First-principles data

Calculations on L12-ordered Pt3Ni with DFT-PBEsol yield a density of states within about 0.2 eV of the Fermi energy of 1.589 states/eV per atom, a DOS spin polarization near EF of -43.56 %, a Hill shear modulus of 99.64 GPa, a Young's modulus (Voigt–Reuss–Hill average) of 266.3 GPa, a C11 of 369.4 GPa and a C12 of 222.0 GPa.

Calculations on carborundum [P3m1] with PET-OMat-S (machine-learned potential) (remark: doubtful: it includes the strain energy of another functional's geometry) yield an enthalpy of formation of 0.50 eV/atom. Measurements on SiC (β, cubic, F-43m) find a formation enthalpy of -65.3 kJ/mol (298 K).

Calculations on Ba2TiRuO6 [Fm-3m] (initial space group I4/m) with SevenNet-l3i5 (machine-learned potential) yield an enthalpy of formation of -2.42 eV/atom.

Calculations on HfSnO4 [P-421m] with HSE06+D3(BJ) yield a calculated minimum vertical band gap of 4.377 eV.